{"compound": "full-Heusler Co2FeAl", "method": "r²SCAN", "unscreened plasma energy of free electrons [eV]": 5.73, "lowest plasmon [eV]": 1.15, "width of clear window above plasmon [eV]": 0.00, "sunlight absorbed by an opaque piece [%]": 42, "daylight through a 10 nm film [%]": 10, "mean interband ε2 from 800 to 2500 nm": 3.6}